Calculated properties

Crystal & Symmetry & Theory & Color coordinate L* & a* coordinate in CIELAB color space & b* & C*ab \\
\hline
BaRuIrP2 & I-4m2 & r2SCAN & 71 & 3 & 9 & 10 \\